With HSE06, we obtain for Li$_2$BaSiSTeSe$_2$ in Cm (remark: doubtful: it includes the strain energy of another functional's geometry) a formation energy from the elements of -1.31 eV per atom. With WC, we obtain for the (11-20) surface of BaMnP2Se8 in P-3 (9.1 Å film) (remark: doubtful: the gap is so narrow that the bands may be crossed or inverted) a calculated band gap of 0.11 eV. With LDA, we obtain for the (001) surface of CrGe$_2$ in Pnma (d$_{slab}$ = 4.1 Å) a magnetic moment per atom of 1.04 Bohr magnetons per atom. Calculations on a sheet of CrPO5 in P4/n (1 layer) with LDA yield a magnetic moment per atom of 0.14 Bohr magnetons per atom. With HSE06, we obtain for a neutral C interstitial in CaY3Ag4 in P4/mmm (32-atom cell) a near-Fermi-level density of states (DOS, window half-width ≈ 0.4 eV) of 0.554 states/eV per atom. Calculations on HfTi$_4$C$_2$N$_3$ in C2/m with r²SCAN+SOC (remark: doubtful: it includes the strain energy of another functional's geometry) yield a formation energy from the elements of -1.61 eV per atom. With r²SCAN+D3(BJ), we obtain for a 2D form of Sn$_4$SSe$_7$ in Cm (1 monolayer) an energy of cleavage of 0.30 J/m². Calculations on Li$_2$MgZnN$_2$ in R3m with PBEsol yield a formation energy from the elements of -0.52 eV per atom.